## Ca3WO6 in R3
r²SCAN results
compression modulus: 119 GPa

## Hg$_4$Hf$_5$N$_4$ in P-6m2
r²SCAN results
compression modulus: 127 GPa

## LiAl$_6$Sb$_6$Br in Pmn2$_1$
r2SCAN+rVV10 results
compression modulus: 47 GPa

## Rh5Bi8 in P-1
r2SCAN+rVV10 results
compression modulus: 73 GPa

## NiCr$_2$O$_7$ in Pa-3
r2SCAN+U results
compression modulus: 39 GPa

## Re$_2$Mn$_4$Fe$_8$Si$_4$Bi$_5$ in Cmmm
r²SCAN results
compression modulus: 71 GPa

## Rh$_6$InAl$_4$Sn in P4/mmm
r²SCAN results
compression modulus: 196 GPa

## Ti19N20 in P-1
r²SCAN results
compression modulus: 285 GPa

## SrY$_3$Si$_8$CN$_{13}$ in P3
r²SCAN results
compression modulus: 180 GPa

## Ca$_2$PbSnSi$_2$O$_{10}$ in P-1
r²SCAN results
compression modulus: 120 GPa

## chalcopyrite Ga2AsP in I-42d
r²SCAN results
compression modulus: 80 GPa

## Sr8AlV3O16 in C2/m
r2SCAN+U results
compression modulus: 136 GPa

## Li3Ti3Ta5Co8Si8 in Amm2
r²SCAN results
compression modulus: 193 GPa

## TlLu$_7$Ge$_4$O$_{20}$ in P-1
r²SCAN results
compression modulus: 94 GPa

## RbZr$_4$O$_2$N$_3$ in R-3m
r²SCAN results
compression modulus: 176 GPa

## ordered InAs$_{0.25}$P$_{0.75}$ in Pmn2$_1$
r2SCAN+rVV10 results
compression modulus: 68 GPa

## Ni5AlSiTe2 in I4mm
r²SCAN results
compression modulus: 114 GPa

## Cs$_2$TeS$_2$ in Cmc2$_1$
r2SCAN+rVV10 results
compression modulus: 17 GPa

## Mg$_3$BN$_3$ in P4/mmm
r²SCAN results
compression modulus: 124 GPa

## ordered Mg$_{0.5}$Zn$_{0.5}$As in P2$_1$/c
r2SCAN+rVV10 results
compression modulus: 65 GPa

## Cu5Zn4Si in I4/mmm
r²SCAN results
compression modulus: 132 GPa

## Cu$_7$GaAl$_6$O$_{14}$ in P6$_3$/m
r²SCAN results
compression modulus: 186 GPa

## GaTi$_2$GeTe$_2$ in P-4m2
r²SCAN results
compression modulus: 86 GPa

## RhIr8 in I4/mmm
r²SCAN results
compression modulus: 369 GPa

## ThCN in C2/m, spin-unpolarized
r²SCAN results
compression modulus: 106 GPa

## Hf$_{11}$Al$_3$B$_{16}$ in P-6m2
r²SCAN results
compression modulus: 200 GPa

## Al$_4$Ge$_3$O$_{12}$ in I222
r²SCAN results
compression modulus: 176 GPa

## CdF$_2$·2H$_2$O in I-4m2
r2SCAN+rVV10 results
compression modulus: 61 GPa

## Mg3NiO4 in Pm-3m
r2SCAN+U+rVV10 results
compression modulus: 178 GPa

## Nb$_2$WO$_8$ in P2$_1$/m
r2SCAN+rVV10 results
compression modulus: 168 GPa

## Tl$_3$Ga$_5$O$_{12}$ in Ia-3d
r²SCAN results
compression modulus: 146 GPa

## CsCu5AuP2 in P4/nmm
r²SCAN results
compression modulus: 50 GPa